First-principles data

r2SCAN+U predicts that Mn2CaF6 (space group P42/mnm) has a magnetic moment of 0.00 μB per atom.